| Crystal | Symmetry | Case | Functional | Remark | Result |
|---|---|---|---|---|---|
| Ni monomer at a close-packed step on Nb(110) | - | - | transition-state theory on PBEsol | the same calculation in r2SCAN+rVV10 missed its lab check on barriers | k_edge per path for hopping along the step foot (T = 25 °C) 97000 s⁻¹; k_edge per path for hopping along the step foot (T = 100 °C) 3.1e+06 s⁻¹; k_edge per path for hopping along the step foot (T = 250 °C) 1.6e+08 s⁻¹; k_edge per path for hopping along the step foot (T = 400 °C) 1.4e+09 s⁻¹ |
| Si0.5Ge0.5(100)-(2×1), with one H on each dimer atom | - | etch step (*Si)Ge(OH)3 + H2O(g) → *SiH + Ge(OH)4(g) (H2O breaking the last Ge-Si back bond; once the site has reacted with 2 H2O), at the Ge that starts bonded to O at 1.78, O at 1.79, O at 1.80 and Si at 2.39 Å, whose 2.39 Å bond breaks, 1.22 nm² cell | rev-vdW-DF2//r²SCAN+rVV10 | not checked against measurements; one random arrangement of the alloy | adsorption energy ΔE_ads of the unreacted species (more negative = more strongly bound) -0.45 eV |
| amorphous ternary oxide containing indium and zinc in a mole ratio of 2 to 1 | - | H atom (neighbours In at 1.81 Å (which has 4 O), In at 2.16 Å (5 O); nearest O at 2.44 and 2.71 Å) at an O vacancy holding two H (charge 0; as two H on metals; the missing O was bonded to 4 In; nearest metals In at 2.1 Å, In at 2.3 Å, In at 2.4 Å, In at 2.8 Å and Zn at 3.7 Å) | LAK on r²SCAN geometries | such values missed their lab check, which had only other elements; a learned potential made the glass | C_Q(²H) 0.058 MHz; asymmetry parameter η of the electric field gradient tensor 0.20 |
| amorphous ternary oxide containing indium and gallium in a mole ratio of 1 to 1 | - | In atom (bonded to 4 O at 2.04 to 2.11 Å), melt-quench model no. 7, without defects | r²SCAN with semicore states | such values missed their lab check, which had only other elements; a learned potential made the glass | ¹¹⁵In NMR quadrupolar coupling parameter C_Q -356 MHz |
| the aqueous oxidation of the Si-H bond of SiF3-H by peracetic acid with HF | - | 3 further explicit waters, etchant at 1 mol/L, its parts already together, multistep oxidation | LC-ωPBE-D3(BJ)/SMD//B3LYP-D4 | this method missed its lab check | ΔG of the product complex vs. separated reactants (25 °C) -474.1 kJ mol⁻¹ |
| the reaction Ni(CH2CHCH2)(Cp)* → Ni(cyclo[CCHCHCHCH])(CH2CHCH2)* + H* on Ni/Si-terminated NiSi(111) precovered with 1.7 CH2CHCH2 per nm² | - | 1.16 nm² cell | rev-vdW-DF2 | the barrier may be far too high, as the path may not begin at the reactant's lowest pose | TS C···H distance (bond cleavage) 1.54 Å; magnitude of the imaginary frequency at the transition state in the rigid-slab approximation 847 cm-1; q_ads(TS), net Bader charge -1.42 e; E_ZPE(TS) − E_ZPE(IS) -0.19 eV |
| amorphous In-Ga-Zn-O (In:Ga:Zn = 2:1:2) | - | Zn atom (bonded to 4 O; 4.00 Å from the defect) at interstitial H (charge -1; as H on metal; nearest metals Zn at 1.6 Å, In at 1.9 Å, Ga at 3.4 Å, Zn at 3.5 Å and Zn at 3.5 Å) | LAK on r²SCAN geometries | such values missed their lab check; a learned potential made the glass; usually not the lowest form at this charge | ⁶⁷Zn quadrupolar coupling constant C_Q -17.4 MHz |
| the aqueous cleavage of the In-As bond of In(OH)2(H2O)-AsH2 (a cluster model of InAs) by acid hydrolysis with H3O⁺ | - | 3 further explicit waters, etchant at 1 mol/L, hydrolysis | ωB97M-V/C-PCM//B3LYP-D4 | this method missed its lab check; the change with temperature is unreliable; the metal has fewer neighbors than in many solids, so may react far more easily than its film; the metal may hold too few waters; ωB97M-V's barriers on metals are below measured ones | per-bond log10 TST rate (rate in s⁻¹) for 1 M etchant at T = 80 °C -3.5; per-bond log10 TST rate (rate in s⁻¹) for 1 M etchant at T = 160 °C -0.5 |
| transport of a substitutional Cl atom with an accompanying vacancy on the Al sublattice along the Σ3 (111)[1-10] symmetric tilt grain boundary of CsCl-prototype IrAl | - | - | r²SCAN | not checked against measurements | migration barrier along [1-10] 1.59 eV; migration barrier along [11-2] 1.59 eV; minimum migration barrier over directions, relative to the bulk value -0.88 eV; migration barrier in the easiest direction minus the bulk's, plus the segregation energy -1.02 eV |
| the reaction AlH(Me-amd)* → Al(Me-amd)* + H* on Cu(111) | - | Me-amd: N,N'-dimethylacetamidinate | harmonic transition-state theory on RPBE//rev-vdW-DF2 | - | log10(kf/s⁻¹) at 200 °C 13.0; log10(kf/s⁻¹) at 300 °C 13.1; log10(kf/s⁻¹) at 400 °C 13.1; log10 of the reverse rate constant in s⁻¹ at 300 °C, per site at unit coverages 11.1 |
| rutile GeO2 | P42/mnm | interstitial H, charge +1 | HSE | - | nearest-neighbor H–Ge distance 2.26 Å; k_stretch(H–Ge) for the nearest Ge 3.2 eV/Å²; hydrogen–oxygen separation for the 5th to 6th closest neighbouring oxygen atoms 2.28 Å; H–O stretching force constant for the 5th to 6th nearest O atoms -0.4 eV/Å²; interatomic distance r(H–Ge) to the 2nd through 3rd closest Ge atoms 2.38 Å; H–Ge stretching force constant for the 2nd to 3rd nearest Ge atoms 2.5 eV/Å² |
| hafnium zirconate | Pc, no. 7 | defect pair of Hf-site Al and the H interstitial, polar orthorhombic phase, Hf and Zr in alternate (001) planes, charge +1, spin 1/2, about C1 symmetry, nucleus: O with 2 Zr at 2.13 to 2.33 Å and 2 Hf at 2.17 to 2.22 Å, 2.75 Å from the atom with the most spin | r²SCAN on HSE06 geometries | a lower, rearranged state exists; in a test radical the isotropic part was over 25% off the all-electron value | ¹⁷O isotropic hyperfine coupling constant -4.79 MHz; anisotropic ¹⁷O hyperfine coupling constant b (A∥ = a + 2b) -4.13 MHz |
| amorphous ternary oxide containing gallium and zinc in a mole ratio of 5 to 1 | - | Ga atom (with a share of the trapped electrons; neighbours O at 1.90, 1.93 and 1.95 Å; nearest metal Ga at 2.41 Å; 3.92 Å from the defect) at interstitial H (charge -1; as a hydroxyl; nearest metals Zn at 2.5 Å, Ga at 2.5 Å, Ga at 2.6 Å, Ga at 2.6 Å and Ga at 2.8 Å) | HSE06 ΔSCF on r²SCAN geometries | not checked against measurements; a learned potential made the glass; metals trap two of the electrons; without the cell's charged background, about 0.2 eV higher per unit of positive charge | Ga 2p XPS binding energy shift vs. the mean over Ga atoms in the defect-free film -0.34 eV |
| amorphous ternary oxide containing indium and zinc in a mole ratio of 1 to 1 | - | O atom (bonded to 2 In and 2 Zn at 1.98 to 2.17 Å), melt-quench model no. 6, without defects | LAK on r²SCAN geometries | such values missed their lab check; a learned potential made the glass; the sign means little, as η is near 1 | C_Q(¹⁷O) -2.80 MHz |
| clean (100) facet of ZrN | - | ordered monolayer of the thiol C18H38S (R-SH → RS* + ½ H2, R = octadecyl), areal density 3.18 nm⁻², 1-molecule supercell | optB88-vdW on rev-vdW-DF2 geometries | not checked against measurements; noisy by about 0.05 eV | Φ_bare 2.71 eV |
| Ti2N | P42/mnm | dissolved La, rich limits set by the pure elements or spontaneous vacancies, ignoring other compounds | RPBE on r²SCAN geometries | the same calculation in r2SCAN missed its lab check; this route is in doubt | equilibrium activation energy for diffusion by the Ti vacancy mechanism, relative to its most stable site (Ti-rich limit) 5.08 eV; activation energy for Ti-vacancy-mediated diffusion at equilibrium under N-rich conditions, referenced to the most stable site 3.30 eV |
| layer of (001)-oriented m-HfO2 with an amorphous SiO2 underlayer | - | Hf atom (bonded to 6 O at 1.90 to 2.79 Å; 2.4 Å from the defect's centre; 0.9 Å into the monoclinic HfO2 from the interface) at an O vacancy (charge +2; 2.5 Å into the monoclinic HfO2 from the interface) in a stack | HSE | one small model of the interface | ground-state IAO charge of Hf 1.60 e |
| C | Fd-3m | Mg on C's site next to S on C's site, charge +1, spin 1/2, about C3v symmetry | PBEsol on HSE06 geometries | - | integrated spin density summed over all C sites 0.84 electrons; integrated spin density summed over all Mg sites 0.05 electrons; integrated spin density summed over all S sites 0.11 electrons |
| bare MgO(100) | - | C atom (in C5H7O2; bonded to O and 2 C; one of 2 alike) of reacted acetylacetone (enol) (split into C5H7O2 (on Mg) and H (on O)), coverage 0.71 per nm² | PBEsol ΔSCF on r²SCAN+rVV10 geometries | not checked against measurements; other products may be lower; less sure, as electrons probably drifted into a level that the hole pulls down | core-electron binding-energy shift of C 1s relative to C bonded to O and 2 C in Hacac vapour, C–O 1.25 Å, C–C 1.43 to 1.50 Å -1.73 eV |
| clean Ge(100)-p(2×2) surface with asymmetric dimers | - | C atom (in C5H5; bonded to H and 2 C; C-C 1.36 to 1.45 Å; one of 2 alike) of the adsorbed product of the step MgCp2 → Mg(C5H5)* + C5H5*, surface coverage 0.78 nm⁻² | r²SCAN ΔSCF on r²SCAN+rVV10 geometries | its lab check passed, but had no case like this; the product may have lower forms | C 1s core ionization energy (relative to the vacuum level of the surface with no adsorbate, calibrated using one experimental peak) 288.89 eV |
| an O vacancy holding one H in amorphous In-Hf-Zn oxide (In:Hf:Zn = 3:1:2) | - | mean over sites, Fermi level at the conduction band minimum, against ½O2 and ½H2 | r²SCAN | a learned potential made the glass; not checked against measurements; some of its traps are shallow in r2SCAN, and may ionise in a larger cell; at some sites another trap is over 1 eV lower | energy required to form the defect in charge state -1 4.74 eV |
| 3C-carborundum | - | Si-site Ni, 3C polytype, charge 0, spin 1, about Cs symmetry, nucleus: Ni with 4 C at 1.95 to 1.96 Å, part of the defect and with the most spin | PBEsol on HSE06 geometries | transition-metal guests' couplings missed their lab check; much of the isotropic part may be the PAW potential's error; the orbital term is left out, and may be large | ⁶¹Ni isotropic hyperfine coupling constant a_iso 18.3 MHz |
| substrate-free single-layer h-BN | - | one impact of a neutral 25 eV F atom, incident along the normal, on a line that passes 0.71 Å from B at the top and 0.73 Å from N at the top, slab at 0 K, at the moment of the greatest force on the projectile | RPBE on r²SCAN geometries | not checked against measurements; one trajectory, not a mean | potential energy with respect to the substrate at rest and the projectile at infinite separation 12.36 eV |
| H3PO4 attack on a Sn(OH)F2-OSn(OH)3 cluster representing SnO2 with Sn–O bond rupture in aqueous medium | - | 1 M etchant, 3 more waters treated explicitly, bond from the metal to the incoming group forms first | PBE0-D3(BJ)/SMD//B3LYP-D4 | this method missed its lab check; includes the metal's uptake of water; the metal may hold too few waters; forms with a further bridge, which can be much lower, were left out | G(reactant complex) − G(separated reactants) at 25 °C -111.2 kJ mol⁻¹; G_rel of the 1st TS (forming Sn–O bond, 25 °C, zero at separated reactants) -93.5 kJ mol⁻¹; relative Gibbs energy ΔG of the intermediate (bond uncleaved, incoming non-water group bound to the metal, 25 °C, separated reactants as zero) -137.5 kJ mol⁻¹; ΔG of the product complex vs. separated reactants (25 °C) -123.7 kJ mol⁻¹ |